DFT results

ordered Sr0.5Ca1.5Ge3 (space group Pm) by r2SCAN => formation enthalpy -0.4 eV atom⁻¹
Al3SbAs2 (space group P-3m1), P3m1 order with 33% unlike pairs by PBEsol => formation enthalpy -0.2 eV atom⁻¹
Y4P3Bi (space group Pm-3m) by MACE-MPA-0 (machine-learned potential) => formation enthalpy -1.3 eV atom⁻¹
Zr3Cu4SiGe (space group P-6) by vdW-DF-C09 (remark: doubtful: it includes the strain energy of another functional's geometry) => formation enthalpy -0.5 eV atom⁻¹
RbLiTiF6 (space group P312) by WC (remark: doubtful: it includes the strain energy of another functional's geometry) => formation enthalpy -3.3 eV atom⁻¹
Ba2Y2Sn2O (space group I4/mmm) by r2SCAN => formation enthalpy -1.6 eV atom⁻¹
Ag2Te2Se (space group C2/m) by r2SCAN => formation enthalpy 0.0 eV atom⁻¹
Zn6SSe2Te3 (space group Pm) by r2SCAN (remark: doubtful: it includes the strain energy of another functional's geometry) => formation enthalpy -0.7 eV atom⁻¹
ordered Mg0.5Cd0.5O (space group P4/nmm) by r2SCAN => formation enthalpy -2.0 eV atom⁻¹
CaNiO (space group P42/mmc) by HSE06 => formation enthalpy -1.6 eV atom⁻¹
Co3Cd2 (space group P4/mmm) by LDA (remark: doubtful: it includes the strain energy of another functional's geometry) => formation enthalpy 0.4 eV atom⁻¹
Fe2NiSi (space group P4/mmm) by MS1 => formation enthalpy -0.3 eV atom⁻¹